{"formula": "La6Bi3AsTe2", "sg": "C2/m", "xc": "r2SCAN+rVV10", "mean La Bader volume [Å³]": 24.7, "mean Bi Bader volume [Å³]": 45.9, "mean As Bader volume [Å³]": 38.6, "mean Te Bader volume [Å³]": 43.3}